DFT results

| Crystal | Symmetry | System | Theory | Remark | Result |
|---|---|---|---|---|---|
| LuTaP2 | #194 | - | r2SCAN | - | rigidity modulus 88 GPa; modulus of elasticity in tension 218 GPa |
| Mg2Ga2O5 | #12 | - | HSE06 | - | calculated bandgap 4.02 eV |
| ThB4 | #127 | - | r2SCAN | - | net spin moment 0.00 μB/atom |
| AgInGa2As2S2 | #26 | - | HSE06 | - | ΔHf -0.50 eV/atom |
| Cu13Al2SnS16 | I-42m | - | OFR2 | - | cell volume per atom 17.8 A^3/atom |
| NiIrBe3 | #107 | - | r2SCAN | - | net spin moment 0.00 μB/atom |
| Mg5OS4 | R-3m | - | r2SCAN+rVV10 | - | net spin moment 0.00 μB/atom |
| BaY5P4 | #164 | - | r2SCAN+rVV10 | - | cell volume per atom 27.6 A^3/atom |
| WAl3 | #194 | - | r2SCAN | - | ΔHf 0.01 eV/atom |
| beta-PtI2 | - | - | r2SCAN+rVV10 | - | max. principal κL (300 K, BTE, r2SCAN) 1.99 W/m·K |
| (001)-oriented In2B3Se3 surface | #2 | - | r2SCAN | perhaps lowered by a distortion | surface energy 0.13 J/m^2 |
| SiTe2 | #122 | temperature: 300 | r2SCAN | - | max. principal κL (300 K, BTE, r2SCAN) 3.60 W/m·K; isotopically pure average lattice thermal conductivity at room temperature (r2SCAN, BTE) 3.37 W/m·K; 4ph scattering rate Γ_4ph normalised by the total rate for heat-carrying modes at room temperature (BTE with r2SCAN force constants) 10.3 %; r2SCAN BTE mean free path Λ50 at 50% thermal conductivity accumulation at room temperature 31.3 nm; a-axis lattice thermal conductivity at room temperature (r2SCAN, phonon BTE) 3.09 W/m·K; κph(300 K) parallel to b from the Peierls–Boltzmann equation at the r²SCAN level 3.09 W/m·K |
| BaAs2O6 | #162 | temperature: 300 | Boltzmann equation in the hybrid HSE06 | - | mean phonon thermal conductivity at room temperature from Boltzmann transport with the HSE06 hybrid functional 11.65 W/m·K; lowest principal lattice thermal conductivity κ_lat at room temperature with the HSE06 hybrid functional 5.15 W/m·K; HSE06 anisotropy ratio (max/min) of the lattice thermal conductivity at room temperature 2.9; mean phonon Γ/ω (HSE06, 300 K) 1.0 %; off-diagonal share of the lattice thermal conductivity at room temperature in an HSE06 BTE calculation 2.07 % |
| SrCu6O4 | #50 | - | r2SCANh | - | calculated min. direct gap 1.90 eV; crystal density 5.38 g/cm³; energy relative to competing phases 53 meV atom⁻¹ |
| PdIBr | #19 | - | an optimally tuned hybrid (PBE-based) | - | tuned fraction of short-range exact exchange 37.4 %; spatial spread of the Wannier orbital on which the hybrid functional is tuned 2.30 Å² |
| ScZrN2 | #194 | - | r2SCAN+rVV10 | - | largest atom-resolved magnetic moment 0.20 Bohr magnetons; magnetization 0.00 T; absolute spin polarisation at the Fermi level 0.00 %; energy advantage of parallel spin alignment over the best alternative arrangement -13 meV per magnetic atom |